Simulation summary

1. H-transfer step AlH(N(CH3)3)* → Al(N(CH3)3)* + H* on the Al-terminated NiAl(100) surface: r²SCAN+rVV10//rev-vdW-DF2 (remark: the same calculation in rev-vdW-DF2 missed its lab check) activation barrier from the adsorbed reactant 0.39 eV
2. loss of one H atom from adsorbed CHC to the Si/Ti-terminated Ti5Si3(0001) surface, leaving C2* and H*: harmonic transition-state theory on rev-vdW-DF2 (remark: this method missed its lab check on barriers; the program warned about an electronic state) log10 of the forward rate constant in s⁻¹ (200 °C) 0.7, log10 of the forward rate constant in s⁻¹ (300 °C) 2.9, log10 of the forward rate constant in s⁻¹ (400 °C) 4.5
3. Li-Ta codoped zincblende GaN with 12.5% and 12.5% of the cations replaced, respectively, stress-free, Ga36Li6Ta6N48 SQS supercell, one configuration: r²SCAN+rVV10 effective coordination number of N 3.9, mean bond length of N 1.955 Å
4. the gas-phase ligand exchange PtHCl(CO)2 + AlH3 → PtH2(CO)2 + AlH2Cl: collision theory for hard spheres 5 Å across (remark: not checked against measurements; no saddle was found, and the real rate may be far lower) log10 of an upper bound on the rate constant in cm³ molecule⁻¹ s⁻¹ (100 °C, high-pressure limit) -9.4, log10 of an upper bound on the rate constant in cm³ molecule⁻¹ s⁻¹ (200 °C, high-pressure limit) -9.3, log10 of an upper bound on the rate constant in cm³ molecule⁻¹ s⁻¹ (300 °C, high-pressure limit) -9.3, log10 of an upper bound on the rate constant in cm³ molecule⁻¹ s⁻¹ (400 °C, high-pressure limit) -9.2
5. quartz-type germanium oxide, zirconium diffusing interstitially, path: the lowest for long-range travel along one line, charge +2: HSE (remark: not checked against measurements) lowest principal value of the saddle's elastic dipole less the ground state's orientation average (positive if it expands the crystal) -2.5 eV, middle principal value of the saddle's elastic dipole less the ground state's orientation average (positive if it expands the crystal) 2.4 eV, highest principal value of the saddle's elastic dipole less the ground state's orientation average (positive if it expands the crystal) 4.9 eV
6. protolysis of Rh(EtCp)(CO)2 with HCl in the gas phase, yielding RhCl(CO)2 + EtCpH, EtCpH: 1-ethylcyclopentadiene: transition-state theory with Eckart tunneling on PBE0-D3(BJ)//ωB97X-D3(BJ) (remark: the same calculation in ωB97M-V missed its lab check on rates) log10 of the rate constant in cm³ molecule⁻¹ s⁻¹ (100 °C, high-pressure limit) -25.9, log10 of the rate constant in cm³ molecule⁻¹ s⁻¹ (200 °C, high-pressure limit) -23.3, log10 of the rate constant in cm³ molecule⁻¹ s⁻¹ (300 °C, high-pressure limit) -21.6, log10 of the rate constant in cm³ molecule⁻¹ s⁻¹ (400 °C, high-pressure limit) -20.3
7. hydroxylated (-111) surface of monoclinic HfO2 with 2.3 terminal and 2.3 bridging OH groups per nm², Ru atom (in C8H10O2Ru; bonded to 6 C, and to O of the surface) of the adsorbed product of the step Ru(dmbd)(CO)3 → Ru(dmbd)(CO)2* + CO (dmbd = 2,3-dimethylbutadiene), adsorbed at a surface density of 0.76 × 10¹⁴ per cm²: r²SCAN ΔSCF on r²SCAN+rVV10 geometries (remark: not checked against measurements; the product may have lower forms; less sure for a transition metal in a compound) core-level Ru 3d5/2 binding-energy shift (relative to Ru bonded to 7 C in gaseous Ru(dmbd)(CO)3) -1.09 eV, initial-state part of the Ru 3d5/2 shift (relative to Ru bonded to 7 C in gaseous Ru(dmbd)(CO)3) -0.24 eV, final-state (screening) part of the Ru 3d5/2 shift (relative to Ru bonded to 7 C in gaseous Ru(dmbd)(CO)3) -0.85 eV
8. interstitial Sr in organosilicate glass (SiCOH), CH3/Si = 1/3, q = +2, average of the lowest-energy sites of the cells: r²SCAN (remark: the glass is a bond-switching model) Bader charge of Sr 1.71 e, net spin moment 0.0 μB